- BeZn3Se4 (space group Pm), +2.4% biaxial strain in the (010) plane, other dimensions held: r²SCAN E_strained − E_unstrained 11.98 meV per atom, ⟨σ∥⟩ (tension positive) 3.568 GPa
- In3P2As (space group P-3m1): PET-MAD-S 1.6 (machine-learned potential) lowest optical-branch frequency at the BZ center (negative for an imaginary mode) 52.57 cm⁻¹